{"compound": "clean tungsten (110) surface", "system": "reaction [C4H9S]* + SiH3(NiPr2) → NiPr2* + [C4H9S]SiH3 (SiH3(NiPr2) = (diisopropylamino)silane) at a full inhibitor layer of butanethiol (bound by BuSH → C4H9S* + ½ H2; 6.1 per nm²), 1.48 nm² supercell, gas pressure 10 Pa", "method": "transition-state theory on rev-vdW-DF2//r2SCAN+rVV10", "remark": "not checked against measurements; from a constrained structure, not a true saddle; with estimated vibrations", "log10 of the rate constant of the reaction from the adsorbed state in s⁻¹ (250 °C)": -63.9}
{"compound": "a-HfO2 with a surface OH coverage of 6.7 per nm²", "system": "reaction O-H* + Hf(OtBu)4 → O-Hf(OtBu)3* + tBuOH (Hf(OtBu)4 = tetrakis(tert-butoxo)hafnium) at a full inhibitor layer of (dimethylamino)trimethylsilane (bound by SiMe3(NMe2) + H* → SiC3H9* + C2H7N; 2.5 per nm²), 1.19 nm² supercell, gas pressure 10 Pa", "method": "transition-state theory on optB88-vdW//r2SCAN+rVV10", "remark": "not checked against measurements; a surface atom is drawn up, over an unknown barrier; an unconfirmed saddle; crowded by its periodic images; one patch of a glass that a learned potential made; the top may be a constrained point on the way into the layer; with estimated vibrations", "log10 of the rate constant of the reaction from the adsorbed state in s⁻¹ (250 °C)": -2.2}
{"compound": "a-SiO2 with a surface OH coverage of 4.1 per nm²", "system": "reaction O-[C10H23Si]* + MoO2Cl2 → O-MoOCl2(O[C10H23Si])* at a full inhibitor layer of (dimethylamino)dimethyl(octyl)silane (bound by SiMe2(nOct)(NMe2) + H* → SiC10H23* + C2H7N; 2.8 per nm²), 1.45 nm² supercell, gas pressure 10 Pa", "method": "transition-state theory on optB88-vdW//r2SCAN+rVV10", "remark": "not checked against measurements; an unconfirmed saddle; one patch of a glass that a learned potential made; the slab has a lower form; with estimated vibrations", "log10 of the rate constant of the reaction from the adsorbed state in s⁻¹ (400 °C)": -3.7}
{"compound": "clean copper (110) surface", "system": "reaction HfCl4 → HfCl3* + Cl* at a full inhibitor layer of butanethiol (bound by BuSH → C4H9S* + ½ H2; 5.6 per nm²), less one molecule per cell,, 1.08 nm² supercell, gas pressure 10 Pa", "method": "transition-state theory on rev-vdW-DF2//r2SCAN+rVV10", "remark": "not checked against measurements; from a constrained structure, not a true saddle; the inhibitors move aside, over an unknown barrier; the top may be a constrained point on the way into the layer; with estimated vibrations", "log10 of the rate constant of the reaction from the adsorbed state in s⁻¹ (250 °C)": -0.5}
{"compound": "Si0.5Ge0.5(100):OH,H with OH on Si and H on Ge in each dimer, alternating sides along the row", "system": "reaction O-H* + MoO2Cl2 → O-MoOCl2(OH)*, 1.22 nm² supercell, gas pressure 10 Pa", "method": "transition-state theory on rev-vdW-DF2//r2SCAN+rVV10", "remark": "this method missed its lab check on sticking probabilities; a lower, reacted state exists; one random arrangement of the alloy; with estimated vibrations", "log10 of the rate constant of the reaction from the adsorbed state in s⁻¹ (250 °C)": 5.7}
{"compound": "bare Ru(0001)", "system": "reaction HfCp2Me2 → C12H15Hf* + H* (by C-H scission; HfCp2Me2 = bis(cyclopentadienyl)dimethylhafnium) at a full inhibitor layer of acetylacetone (enol) (bound by Hacac → C5H7O2* + ½ H2; 2.5 per nm²), 1.57 nm² cell, gas at 10 Pa", "method": "transition-state theory on optB88-vdW//r2SCAN+rVV10", "remark": "not checked against measurements; the inhibitors move aside, over an unknown barrier; with estimated vibrations", "log10 of the rate constant of the reaction from the adsorbed state in s⁻¹ (250 °C)": -3.9}
{"compound": "TiN (100), bare", "system": "reaction [C3H7O]* + MoCl5 → Cl* + [C3H7O]MoCl4 at a full inhibitor layer of isopropanol (bound by iPrOH → C3H7O* + ½ H2; 5.0 per nm²), 1.78 nm² supercell, gas pressure 10 Pa", "method": "transition-state theory on optB88-vdW//r2SCAN+rVV10", "remark": "not checked against measurements; each molecule is taken to wait as the bound ion; from a constrained structure, not a true saddle; the adsorbed precursor is ionized, so this holds only at about one per cell; with estimated vibrations", "log10 of the rate constant of the reaction from the adsorbed state in s⁻¹ (400 °C)": -11.6}
{"compound": "bare C54-TiSi2(001)", "system": "reaction [C5H4N]* + HfCl4 → Cl* + [C5H4N]HfCl3* at a full inhibitor layer of pyridine (bound by pyridine → C5H4N* + H*; 3.8 per nm²), less one molecule per cell,, 1.57 nm² cell, gas at 10 Pa", "method": "transition-state theory on r2SCAN+rVV10", "remark": "not checked against measurements; a lower path may exist; from a constrained structure, not a true saddle; the slab has a lower form; the top may be a constrained point on the way into the layer; with estimated vibrations", "log10 of the rate constant of the reaction from the adsorbed state in s⁻¹ (250 °C)": -6.0}
{"compound": "amorphous MoO3, OH coverage 4.1 nm⁻² (native MoOx model)", "system": "reaction MoCl5 → MoCl4* + Cl* at a full inhibitor layer of (dimethylamino)trimethylsilane (bound by SiMe3(NMe2) + H* → SiC3H9* + C2H7N; 2.7 per nm²), 1.46 nm² supercell, gas pressure 10 Pa", "method": "transition-state theory on optB88-vdW//r2SCAN+rVV10", "remark": "not checked against measurements; from a constrained structure, not a true saddle; may be too low, as electrons probably enter the slab's coarsely sampled conduction band; one patch of a glass that a learned potential made; with estimated vibrations", "log10 of the rate constant of the reaction from the adsorbed state in s⁻¹ (400 °C)": 5.0}
{"compound": "product state of O-H* + Mo(C6H6)2 → O-Mo(C6H6)(C6H6·H)* on amorphous Ta2O5 with 4.7 OH per nm²", "system": "reaction Mo(C6H6)(C6H6·H)* + H2 → MoH(C6H6)(C6H6·H)* + H* (with that H on an atom that held the fragment), 1.27 nm² supercell, gas pressure 10 Pa", "method": "transition-state theory on HSE06-D3(BJ)//r2SCAN+rVV10", "remark": "not checked against measurements; a lower path may exist; its electronic state is in doubt; one patch of a glass that a learned potential made; the slab has a lower form; with estimated vibrations", "log10 of the rate constant of the reaction from the adsorbed state in s⁻¹ (250 °C)": -1.2}
{"compound": "hydroxylated m-ZrO2(-111) with 4.5 bridging OH/nm²", "system": "reaction [C6H5N]H* + Zr(NMe2)4 → [C6H5N]Zr(NMe2)3* + HNMe2 (Zr(NMe2)4 = tetrakis(dimethylamido)zirconium) at a full inhibitor layer of aniline (bound by aniline + OH* → C6H6N* + H2O; 2.3 per nm²), less one molecule per cell,, 1.33 nm² supercell, gas pressure 10 Pa", "method": "transition-state theory on ωB97M-V//r2SCAN+rVV10", "remark": "not checked against measurements; with estimated vibrations", "log10 of the rate constant of the reaction from the adsorbed state in s⁻¹ (250 °C)": 0.0}
{"compound": "Si(100)(2×1) saturated with one OH/H pair per dimer (all OH on one side of the row)", "system": "reaction O-H* + Hf(MeCp)2Me(OMe) → O-Hf(MeCp)2(OMe)* + CH4 (Hf(MeCp)2Me(OMe) = methoxo(methyl)bis(methylcyclopentadienyl)hafnium), 1.18 nm² supercell, gas pressure 10 Pa", "method": "transition-state theory on ωB97M-V//r2SCAN+rVV10", "remark": "r2SCAN+rVV10 missed its lab check on sticking probabilities; with estimated vibrations", "log10 of the rate constant of the reaction from the adsorbed state in s⁻¹ (250 °C)": 5.1}